DFT results

formula; symmetry; functional; mean distance from Al to its 2 nearest neighbours [Å]
Lu4AlGa3C4; Cm; DFT (r2SCAN); 2.034